With PBEsol at r2SCAN's lattice, we obtain for an O self-interstitial in monoclinic ZrO2 (P2_1/c, no. 14) (charge +2, C1 symmetry) an average distance between the defect O atom and 2 neighboring O atoms of 1.480 angstrom.

Calculations on the complex formed by an O self-interstitial and an O self-interstitial in monoclinic Ga2O3 (charge +2, at a 3-fold site of O, C1 symmetry) with RPBE at r2SCAN's lattice yield a mean distance from O to 2 O neighbours (for the other of the defect's two O) of 1.437 Å and a mean distance from O to 2 O neighbours (for one of the defect's two O) of 1.439 Å.

With PBEsol at r2SCAN's lattice, we obtain for Al on Ga's site next to interstitial O in InGaZnO4 (P2/m) (Ga and Zn ordered in rows, charge +2, C1 symmetry) an average distance between the defect O atom and 2 neighboring O atoms of 1.459 angstrom and a mean Al–O distance (defect Al to 3 O neighbours) of 1.798 angstrom.

Calculations on the complex formed by Ga on the In site and an O self-interstitial in bixbyite In2O3 (Ia-3, no. 206) (charge +2, C1 symmetry) with RPBE at r2SCAN's lattice yield an average distance between the defect O atom and 2 neighboring O atoms of 1.465 angstrom.

Calculations on the complex formed by an O self-interstitial and an O self-interstitial in monoclinic HfO2 (P2_1/c, no. 14) (charge +2, C1 symmetry) with HSE06 at r2SCAN's lattice yield a mean distance from O to 2 O neighbours (for the defect's O with the shorter distance to its nearest O, 96-site cell, one k-point) of 1.428 Å and a bond length O-O (the 2nd shortest at the defect, 96-site cell, one k-point) of 1.457 Å.